DFT results

[DFT-LDA] Re6AlGe (Pm-3): DOS within ~0.2 eV of EF = 0.810 states/eV per atom
[DFT-LDA] molybdenum palladium silicide (Mo4PdSi5) (P4/mmm), constrained to the Ru4PdSi5 lattice (remark: doubtful): DOS within ~0.2 eV of EF = 0.885 states/eV per atom
[DFT (PBEsol)] alpha-W2C (P-3m1): DOS within ~0.2 eV of EF = 0.470 states/eV per atom, mean carrier speed at the Fermi energy = 6.881 10⁵ m/s
[HSE12s] titanium copper germanide (Ti2CuGe) (P4/mmm): DOS within ~0.2 eV of EF = 0.661 states/eV per atom, mean carrier speed at the Fermi energy = 3.341 10⁵ m/s
[WC] indium telluride (In2Te) (C2/m): DOS within ~0.2 eV of EF = 0.412 states/eV per atom
[r2SCAN meta-GGA] In-Sn-Pb compound In8SnPb (C2/m), (010) in-plane biaxial strain of -1.6%: DOS within ~0.2 eV of EF = 0.417 states/eV per atom
[HSE06 hybrid DFT] Ag-Cu-In-Sn compound Ag2Cu2InSn (I4mm): DOS within ~0.2 eV of EF = 0.327 states/eV per atom
[rSCAN] Pt3Cd (Pm-3m), on the lattice of Pt3In (remark: doubtful): DOS within ~0.2 eV of EF = 0.928 states/eV per atom, mean carrier speed at the Fermi energy = 4.198 10⁵ m/s
[WC] scandium nitride (Sc2N) (P-3m1): DOS within ~0.2 eV of EF = 0.957 states/eV per atom, mean carrier speed at the Fermi energy = 2.430 10⁵ m/s
[DFT-LDA] Ru-Ni-Al compound Ru2NiAl3 (P-3m1), (0001) in-plane biaxial strain of +1.5%: DOS within ~0.2 eV of EF = 0.240 states/eV per atom
[BEEF-vdW] Zr2Nb2CN (P3m1), on the lattice of Ta2Nb2CN: DOS within ~0.2 eV of EF = 0.588 states/eV per atom
[DFT-LDA] Ti-Mo compound TiMo (Cmme): DOS within ~0.2 eV of EF = 1.410 states/eV per atom, mean carrier speed at the Fermi energy = 2.918 10⁵ m/s
[SCAN+rVV10] MnP-type WP: DOS within ~0.2 eV of EF = 0.333 states/eV per atom
[rVV10] Re3S5Te (Cm) (remark: doubtful): DOS within ~0.2 eV of EF = 0.639 states/eV per atom
[MS0] Sc-Nb-Cu compound ScNb4Cu (P4/mmm), constrained to the ScZr4Cu lattice: DOS within ~0.2 eV of EF = 1.536 states/eV per atom
[DFT (PBEsol)] Hg2Ge2Bi3As (C2): DOS within ~0.2 eV of EF = 0.163 states/eV per atom